First-principles data

r2SCAN gives ScGa2AlO6 in Pna21 a volume of 10.4 Å³ per atom.
r2SCAN gives Pt7AuO16 in C2/m a volume of 10.8 Å³ per atom.